{"compound": "MoPd3Cu2", "space_group": "P4/mmm", "method": "DFT (r2SCAN)", "volume-normalized absorption cross section of a small nanosphere in water (400–700 nm) [μm²/μm³]": 12, "volume-normalized absorption cross section of a small nanosphere in water (700–1350 nm) [μm²/μm³]": 3.8}
{"compound": "Rb₃Cd₂F₇", "space_group": "I4/mmm", "method": "r²SCAN shifted to the HSE06 gap", "direct absorption onset at α = 1 μm⁻¹ [eV]": 6.94, "computed absorption onset energy minus bandgap [eV]": 1.33, "direct absorption onset at α = 10 μm⁻¹ [eV]": 7.56, "direct absorption coefficient at 589 nm [per μm]": 0.00, "maximum theoretical PV efficiency for a 0.5-micrometer-thick absorber (direct absorption only) [%]": 0.0}